Crystal	Symmetry	System	Theory	WF [eV]
Sm5Ir3 intermetallic	P4/ncc	(111) surface plane	r²SCAN	2.8
Nb2RhB2	P4/mnc	(212) surface	r²SCAN	4.2
Mg2Ti6Zn intermetallic	I4/mmm	(001) surface plane	r2SCAN+rVV10	3.9
TiTaB2 (titanium tantalum boride)	I4_1md	(110) surface plane	r²SCAN	4.2
NiAl2 intermetallic	Fm-3m	(110) surface plane, no spin	r²SCAN	4.6
Sc3Se4	Pm-3m	(110) surface	r²SCAN	3.8
C2MoNSc2(10-12) surface	P6_3/mmc	-	r²SCAN	3.6
Au2In3 intermetallic	P6_3/mmc	(10-10) surface plane	r²SCAN	4.0